First-principles data

G0W0 with spin-orbit coupling run on AlBeGe₂AsTe [P3m1] finished: computed band gap = 1.51 eV
hybrid DFT (HSE06) run on GaGeTe [R-3m] finished: computed band gap = 0.91 eV
HSE06 with spin-orbit coupling run on Cd₃MgTe₄ [I4̄2m] finished: computed band gap = 1.71 eV
hybrid DFT (HSE06) run on MgPb₂Se₃ [Pnma] finished: computed band gap = 2.18 eV
DFT (r2SCAN) run on Ta₂TiCsS₆ [P6₃/mcm] finished: computed band gap = 0.00 eV
DFT (r2SCAN) run on Y3AlC3 [Pnma] finished: computed band gap = 0.19 eV
DD-r²SCANH with spin-orbit coupling run on MoW₂S₆ [Cmcm] finished: computed band gap = 1.50 eV
r²SCAN+rVV10 run on Sn₂K₃CsCl₈ [P1] finished: computed band gap = 4.21 eV
hybrid DFT (HSE06) run on W₂AcTlO₈ [I4̄] finished: computed band gap = 4.47 eV
HSEsol run on Pb₃₁TeSe₃₂ [Cm] finished: computed band gap = 0.53 eV
DD-r²SCANH with spin-orbit coupling run on BaGaBO₃F₂ [P6₃/m] finished: computed band gap = 9.37 eV
hybrid DFT (HSE06) run on RhGaTeO₆ [P4₂nm] finished: computed band gap = 2.51 eV
DFT (r2SCAN) run on Ce₂SrO₄ [Cmcm] finished: computed band gap = 0.00 eV
hybrid DFT (HSE06) run on Te6S3O20 [Pmn21] finished: computed band gap = 3.47 eV
hybrid DFT (HSE06) run on IrIn₁₅O₂₄ [R3̄] finished: computed band gap = 1.05 eV
hybrid DFT (HSE06) run on Ti₃Al₃La₅O₁₈ [P1̄] finished: computed band gap = 4.17 eV
DFT-PBEsol run on NiPrAs₂ [P4/nmm] (remark: 4f levels left out) finished: computed band gap = 0.00 eV
hybrid DFT (HSE06) run on Sc₂LiNaTe₄ [Cccm] finished: computed band gap = 1.26 eV
HSE06+D3 run on CdNa₂SiSe₄ [I4̄2m] finished: computed band gap = 2.26 eV
DFT (r2SCAN) run on PbPd₂Tb₂ [P4/mbm] (remark: 4f levels left out) finished: computed band gap = 0.00 eV
HSE06 with spin-orbit coupling run on W₄Mg₃Se₄S₄Cl₆ [P3] finished: computed band gap = 1.97 eV
r²SCAN+rVV10 run on InSbTe4 [P2/m] finished: computed band gap = 0.00 eV
hybrid DFT (HSE06) run on Al₁₂Sr₈AsO₂₄I [P4̄3m] finished: computed band gap = 2.20 eV
DFT (r2SCAN) run on VBO₄ [I4₁/amd] finished: computed band gap = 1.34 eV